MgSrZn<sub>2</sub>(11-20) surface (space group R-3m), 9.2 Å thin film by DFT (LDA) => calculated E<sub>gap</sub> 0.00 eV